r²SCAN, for the best-conducting or the mean polarisation gives rutile NbO₂ an energy of the lowest-lying plasmon mode for the most conducting or the mean polarization of 2.95 eV.
HSEsol gives RaGeO3 in P63/mmc a calculated minimum direct band gap of 5.38 eV, a theoretical density of 8.02 g cm⁻³ and a signed distance to the hull of all other phases (positive above) of 90 meV/atom.
r²SCAN+rVV10 gives VWSe2S2 in P-6m2 (remark: the magnetic order is undecided) a largest local moment of 0.96 μB and a magnitude of the spin polarization at the Fermi level of 20 %.
Boltzmann equation in r²SCAN, with Ga's mass set to 27 predicts that ordered Ga₀.₅Al₀.₅F₃ in #148 (temperature: 300, grain: 20, mass of: Ga, mass: 27.0) has an average lattice thermal conductivity at 300 K (BTE, r2SCAN) with the atomic mass of one element changed of 14.74 W/m-K, a largest principal value of the r2SCAN BTE lattice thermal conductivity tensor at 300 K with the mass of one element artificially altered of 18.64 W/m-K, a lattice thermal conductivity along the least conductive direction at 300 K (BTE, r2SCAN, one element's atomic mass modified) of 12.79 W/m-K, a lattice thermal conductivity anisotropy κ_max/κ_min at 300 K with one element's mass changed (BTE, r2SCAN) of 1.46, a κ_lat (avg., isotopically pure, 300 K, r2SCAN-BTE, mass of one element modified) of 14.75 W/m-K and a mean relative phonon linewidth at 300 K (BTE, r2SCAN, one element's mass changed) of 1.25 %.
r2SCAN meta-GGA gives Ca₃O₄Y in #221 a width of the transparency window above the lowest plasmon of 3.24 eV, a photon-energy span of the hyperbolic band of 0.00 eV, a chroma in the L*a*b* color space of 105, a CIE 1976 lightness (L*) of 69, a redness (a*) of 21 and a b* value of 103.
r2SCAN meta-GGA gives BaBe₄Ir₄ in #86 a theoretical density of 11.69 g cm⁻³, a signed distance to the hull of all other phases (positive above) of 165 meV/atom, an E_coh per atom of 5.45 eV/atom and a DOS at E_F of 0.53 per eV per atom.
r2SCAN meta-GGA predicts that the (211) facet of Ge₆Ir₇Sc₄ in #229 has an E_surf of 1.88 J/m2.
r²SCAN+U predicts that normal spinel Mg₂O₄Ti has an enthalpy of formation of -3.19 eV/atom. As measured, Mg2O4Ti (Fd-3m) has a formation enthalpy of -2163.3 kJ/mol (298 K).